According to LAK on r²SCAN geometries, an H atom (of a hydroxyl; nearest O at 0.981 and 1.83 Å; its O has Zn at 1.93 Å (which has 4 O), Ga at 1.96 Å (5 O)) at interstitial H (charge -1; as a hydroxyl; nearest metals Ga at 2.4 Å, Zn at 2.5 Å, Zn at 2.5 Å, Zn at 2.9 Å and Ga at 3.1 Å) in a-InGaZnO$_{4}$ at a low density of 5.53 g/cm³ (remark: such values missed their lab check, which had only other elements; a learned potential made the glass; it may ionize in a larger cell; metals trap two of the electrons, and in HSE06 such forms are almost never as stable as charge +1; includes a lasting rearrangement of the glass) has a NQCC C_Q for ²H of 0.237 MHz and an EFG asymmetry parameter η of 0.06.